DFT results

Formula & Space group & Theory & Result \\
\hline
CsNa$_2$Be$_6$(BO$_3$)$_5$ & C2 & r2SCAN meta-GGA & average vibrational frequency of the cesium atoms 48 cm-1; average vibrational frequency of the sodium atoms 177 cm-1; average vibrational frequency of the beryllium atoms 696 cm-1; average vibrational frequency of the boron atoms 926 cm-1; average vibrational frequency of the oxygen atoms 541 cm-1 \\
ordered Mg$_{0.75}$Zn$_{0.25}$Se & P$\bar{4}$3m & r²SCAN+rVV10 & average vibrational frequency of the magnesium atoms 255 cm-1; average vibrational frequency of the zinc atoms 139 cm-1; average vibrational frequency of the selenium atoms 142 cm-1 \\
NiP$_2$O$_6$ & C2/c & r²SCAN+U & average vibrational frequency of the nickel atoms 223 cm-1; average vibrational frequency of the phosphorus atoms 641 cm-1; average vibrational frequency of the oxygen atoms 545 cm-1 \\
ordered Ba$_{0.25}$Sr$_{0.75}$Te & Pm$\bar{3}$m & r²SCAN+rVV10 & average vibrational frequency of the barium atoms 95 cm-1; average vibrational frequency of the strontium atoms 99 cm-1; average vibrational frequency of the tellurium atoms 87 cm-1 \\
9R-CsNiF$_3$ & - & r²SCAN+U & average vibrational frequency of the cesium atoms 74 cm-1; average vibrational frequency of the nickel atoms 227 cm-1; average vibrational frequency of the fluorine atoms 268 cm-1 \\
Al2VCl8 & C2/c & r²SCAN+U+rVV10 & average vibrational frequency of the aluminum atoms 361 cm-1; average vibrational frequency of the vanadium atoms 201 cm-1; average vibrational frequency of the chlorine atoms 184 cm-1 \\
CoGaRhO$_4$ & P4$_1$22 & r²SCAN+U & average vibrational frequency of the cobalt atoms 208 cm-1; average vibrational frequency of the gallium atoms 235 cm-1; average vibrational frequency of the rhodium atoms 267 cm-1; average vibrational frequency of the oxygen atoms 490 cm-1 \\
Sr(SCN)$_2$ & C2/c & r2SCAN meta-GGA & average vibrational frequency of the strontium atoms 112 cm-1; average vibrational frequency of the carbon atoms 757 cm-1; average vibrational frequency of the nitrogen atoms 550 cm-1; average vibrational frequency of the sulfur atoms 230 cm-1 \\
SrHfWO$_6$ & P$\bar{3}$1c & r2SCAN meta-GGA & average vibrational frequency of the strontium atoms 121 cm-1; average vibrational frequency of the hafnium atoms 151 cm-1; average vibrational frequency of the tungsten atoms 185 cm-1; average vibrational frequency of the oxygen atoms 454 cm-1 \\
TiF$_4$ & C2/c & r²SCAN+rVV10 & average vibrational frequency of the titanium atoms 352 cm-1; average vibrational frequency of the fluorine atoms 319 cm-1 \\
ordered Ga$_{0.875}$Al$_{0.125}$P & F$\bar{4}$3m & r2SCAN meta-GGA & average vibrational frequency of the gallium atoms 180 cm-1; average vibrational frequency of the aluminum atoms 319 cm-1; average vibrational frequency of the phosphorus atoms 319 cm-1 \\
MgSc$_2$SnO$_6$ & R3 & r2SCAN meta-GGA & average vibrational frequency of the magnesium atoms 310 cm-1; average vibrational frequency of the scandium atoms 287 cm-1; average vibrational frequency of the tin atoms 210 cm-1; average vibrational frequency of the oxygen atoms 440 cm-1 \\
CoMn2O4 & I41/amd & r²SCAN+U & average vibrational frequency of the cobalt atoms 207 cm-1; average vibrational frequency of the manganese atoms 278 cm-1; average vibrational frequency of the oxygen atoms 445 cm-1 \\
PdCrSbO$_6$ & P4$_2$nm & r²SCAN+U & average vibrational frequency of the palladium atoms 274 cm-1; average vibrational frequency of the chromium atoms 315 cm-1; average vibrational frequency of the antimony atoms 236 cm-1; average vibrational frequency of the oxygen atoms 486 cm-1 \\
DyAgSn & P63mc & r2SCAN meta-GGA & average vibrational frequency of the dysprosium atoms 96 cm-1; average vibrational frequency of the silver atoms 104 cm-1; average vibrational frequency of the tin atoms 125 cm-1 \\
C10H20CaN2O8S2 & P-1 & r²SCAN+rVV10 & average vibrational frequency of the calcium atoms 223 cm-1; average vibrational frequency of the carbon atoms 834 cm-1; average vibrational frequency of the oxygen atoms 484 cm-1; average vibrational frequency of the nitrogen atoms 742 cm-1; average vibrational frequency of the hydrogen atoms 1680 cm-1; average vibrational frequency of the sulfur atoms 659 cm-1 \\
PN$_2$H & P2/c & r2SCAN meta-GGA & average vibrational frequency of the phosphorus atoms 593 cm-1; average vibrational frequency of the nitrogen atoms 668 cm-1; average vibrational frequency of the hydrogen atoms 1650 cm-1 \\
MgSb$_4$Te$_7$ & P$\bar{3}$m1 & r²SCAN+rVV10 & average vibrational frequency of the magnesium atoms 176 cm-1; average vibrational frequency of the antimony atoms 91 cm-1; average vibrational frequency of the tellurium atoms 90 cm-1 \\
delta′-NbN & P63/mmc & r2SCAN meta-GGA & average vibrational frequency of the niobium atoms 253 cm-1; average vibrational frequency of the nitrogen atoms 531 cm-1 \\
InGaSiF$_6$ & P3m1 & r2SCAN meta-GGA & average vibrational frequency of the indium atoms 47 cm-1; average vibrational frequency of the gallium atoms 72 cm-1; average vibrational frequency of the silicon atoms 542 cm-1; average vibrational frequency of the fluorine atoms 318 cm-1 \\
BaSr$_2$Si$_3$O$_9$ & P$\bar{1}$ & r2SCAN meta-GGA & average vibrational frequency of the barium atoms 91 cm-1; average vibrational frequency of the strontium atoms 141 cm-1; average vibrational frequency of the silicon atoms 582 cm-1; average vibrational frequency of the oxygen atoms 480 cm-1 \\
Ba$_3$TeO$_6$ & R$\bar{3}$ & r2SCAN meta-GGA & average vibrational frequency of the barium atoms 106 cm-1; average vibrational frequency of the tellurium atoms 246 cm-1; average vibrational frequency of the oxygen atoms 380 cm-1 \\
KCdAu$_3$(CN)$_6$ & P312 & r2SCAN meta-GGA & average vibrational frequency of the potassium atoms 117 cm-1; average vibrational frequency of the cadmium atoms 111 cm-1; average vibrational frequency of the gold atoms 76 cm-1; average vibrational frequency of the carbon atoms 696 cm-1; average vibrational frequency of the nitrogen atoms 540 cm-1 \\
SrMnSeO$_6$ & P312 & r²SCAN+U & average vibrational frequency of the strontium atoms 132 cm-1; average vibrational frequency of the manganese atoms 357 cm-1; average vibrational frequency of the selenium atoms 322 cm-1; average vibrational frequency of the oxygen atoms 482 cm-1 \\
ordered Mg$_{0.5}$Zn$_{0.5}$Se & Cm & r²SCAN+rVV10 & average vibrational frequency of the magnesium atoms 257 cm-1; average vibrational frequency of the zinc atoms 144 cm-1; average vibrational frequency of the selenium atoms 149 cm-1 \\
KEuMo$_2$O$_8$ & P$\bar{1}$ & r2SCAN meta-GGA & average vibrational frequency of the potassium atoms 136 cm-1; average vibrational frequency of the europium atoms 124 cm-1; average vibrational frequency of the molybdenum atoms 282 cm-1; average vibrational frequency of the oxygen atoms 431 cm-1 \\
Au$_2$S & Pn$\bar{3}$m & r2SCAN meta-GGA & average vibrational frequency of the gold atoms 75 cm-1; average vibrational frequency of the sulfur atoms 361 cm-1 \\
Ru3IrO8 & Immm & r2SCAN meta-GGA & average vibrational frequency of the ruthenium atoms 259 cm-1; average vibrational frequency of the iridium atoms 204 cm-1; average vibrational frequency of the oxygen atoms 514 cm-1 \\
NiAs-type AlP & P6$_3$/mmc & r2SCAN meta-GGA & average vibrational frequency of the aluminum atoms 243 cm-1; average vibrational frequency of the phosphorus atoms 270 cm-1 \\
RbAg2FeV2O8 & P-3 & r²SCAN+U & average vibrational frequency of the rubidium atoms 85 cm-1; average vibrational frequency of the silver atoms 82 cm-1; average vibrational frequency of the iron atoms 231 cm-1; average vibrational frequency of the vanadium atoms 406 cm-1; average vibrational frequency of the oxygen atoms 411 cm-1 \\
SrMg$_2$P$_2$ & P$\bar{3}$m1 & r2SCAN meta-GGA & average vibrational frequency of the strontium atoms 115 cm-1; average vibrational frequency of the magnesium atoms 247 cm-1; average vibrational frequency of the phosphorus atoms 244 cm-1 \\
NaNd$_3$GeS$_7$ & P6$_3$ & r2SCAN meta-GGA & average vibrational frequency of the sodium atoms 227 cm-1; average vibrational frequency of the neodymium atoms 105 cm-1; average vibrational frequency of the germanium atoms 214 cm-1; average vibrational frequency of the sulfur atoms 236 cm-1 \\